Calculated properties

crystal & system & functional & result \\
\hline
gaseous ZnH & name: zinc monohydride & ωB97M-V//ωB97X-D3(BJ) & Zn 4s share of the orbital emptied by vertical ionization 48 %; H 1s share of the orbital emptied by vertical ionization 36 %; share of the orbital emptied by vertical ionization that lies outside the free atoms' occupied shells 15 %; root-mean-square radius of the orbital emptied by vertical ionization 1.8 Å \\
gaseous Zn(MeCp) & name: (methylcyclopentadienyl)zinc & ωB97M-V//ωB97X-D3(BJ) & Zn 4s share of the orbital emptied by vertical ionization 83 %; C 2p share of the orbital emptied by vertical ionization 8 %; share of the orbital emptied by vertical ionization that lies outside the free atoms' occupied shells 7 %; root-mean-square radius of the orbital emptied by vertical ionization 1.8 Å \\
gaseous Zn(OtBu) & name: (tert-butoxo)zinc & ωB97M-V//ωB97X-D3(BJ) & Zn 4s share of the orbital emptied by vertical ionization 62 %; O 2p share of the orbital emptied by vertical ionization 20 %; share of the orbital emptied by vertical ionization that lies outside the free atoms' occupied shells 11 %; root-mean-square radius of the orbital emptied by vertical ionization 1.9 Å \\